[GGA-PBEsol] Co (Fm-3m), adsorbed atomic N on the (111) surface, unreconstructed, with the B step (close-packed, with a triangular microfacet), on the vicinal (332) surface with terraces 11.3 Å wide, one N per 7.3 Å of step, with N in the terrace's middle, in an hcp hollow, bonded to 3 Co of the terrace: magnetic moment of N = 0.1 μB